Calculated properties

HSE06 on r2SCAN geometries gives an In atom (bonded to 5 O; to 6 O without the defect; 2.65 Å from the defect) at an O vacancy (charge 0; the missing O was bonded to 1 In, 1 Ga and 2 Zn; nearest metals Ga at 1.4 Å, Zn at 1.6 Å, Zn at 1.7 Å, In at 2.7 Å and Zn at 3.3 Å) in amorphous In-Ga-Zn-O (In:Ga:Zn = 5:1:6) (remark: such values missed their lab check, which had only other elements; a learned potential made the glass) a ¹¹⁵In quadrupolar coupling constant C_Q of 191 MHz.
DFT (r2SCAN) predicts that a complex of a magnesium dopant on a silicon site and a nitrogen dopant on an oxygen site (MgSi–NO) in alpha-quartz SiO2 [P3_221] (lowest-energy structure taken separately for each charge) (remark: the supercell may bias an open shell's anisotropy; depends on the cell's size; not checked against measurements) has a change in formation energy per unit tensile biaxial strain in the (001) plane for charge state +1 with the Fermi level at the valence band maximum of -24 meV/%, a dE_f/dε for uniaxial stress ∥ [100] (ε > 0 in tension, q = +1, E_F = E_VBM, min. over orientations) of -24 meV/% and an upper limit over orientations of the formation energy vs. tensile strain slope, uniaxial stress along [100], charge +1, Fermi energy at the valence band edge of 0 meV/%.
ωB97M-V/C-PCM//B3LYP-D4 gives F⁻-mediated splitting of Sn(OH)3-OSn(OH)3 (SnO2 model cluster) at its Sn–O bond under aqueous conditions (plus 6 explicit H2O, etchant conc. 1 M, route beginning with attachment of the incoming group to the metal) (remark: this method missed its lab check; no saddle was found, so a constrained structure stands in for it; includes the metal's uptake of water; the metal may hold too few waters; forms with a further bridge, which can be much lower, were left out) a ΔG‡(TS2) with respect to the separated reactants for Sn–O bond scission at 25 °C of -116.4 kJ/mol.
HSE06 on r2SCAN geometries gives an O atom (bonded to 2 In and 2 Zn; 2.49 Å from the defect) at an O vacancy with one H 4.1 Å away (charge -1; as H on metal; the missing O was bonded to 2 In and 2 Zn; the metals nearest to the vacant site are Zn at 1.6 Å, In at 1.8 Å, In at 2.5 Å, In at 3.1 Å and Zn at 3.3 Å) in amorphous In-Zn oxide (In:Zn = 1:1) (remark: such values missed their lab check; a learned potential made the glass; metals trap two of the electrons, and in HSE06 such forms are almost never as stable as charge +1) a C_Q (e²qQ/h) of ¹⁷O of -2.76 MHz.
HSE06 on r2SCAN geometries gives BP (F-43m) with Te on 1.56% of the P sites (6.7×10²⁰ cm⁻³) (periodic array of neutral dopants, at the undoped r2SCAN lattice, no spin-orbit coupling) (remark: not checked against measurements) a Fermi level relative to the conduction band minimum of 0.200 eV.
optB88-vdW//rev-vdW-DF2 predicts that the fragmentation of adsorbed TiBr4 into adsorbed TiBr3 and one bromine adatom on the Si-terminated (111) face of C54 TiSi2 precovered with iodine at an areal density of 5.9 atoms/nm² (surface cell area 1.36 nm²) (remark: the same calculation in rev-vdW-DF2 missed its lab check on clean surfaces' barriers; the layer has a lower arrangement that the search missed; the layer rearranges into a higher form than its reference, and a lower one may exist; only an estimate, as no saddle converged) has an activation energy (E_a) relative to the adsorbed reactant state of 0.31 eV.
r2SCAN with HSE06 band edges predicts that a cobalt dopant on a silicon site (CoSi) in Si2CN4 [Aea2] (Δμ_i = 0 for all elements, relative to the elemental phases) (remark: not checked against measurements) has an E_form (E_F at midgap) of 4.40 eV and a ground-state defect charge for E_F − E_V = E_g/2 of -1 e.
r2SCAN+rVV10 predicts that a gain peak (mostly the umbrella of CH3 bonded to Si; the lower in wavenumber of 2 such) in the infrared difference spectrum (after less before, reacting groups only, field normal to the surface, 20 cm-1 line width) of the step SiMe3* → SiMe2* + Me* (earlier: SiMe3(NMe2) dissociates at its bond to NMe2) on clean (0001) surface of ruthenium (cell area 1.0 nm²) (remark: not checked against measurements; the product may have lower forms) has an IR band strength gained per cell, quoted for a single line with the same peak height of 2.9 km/mol.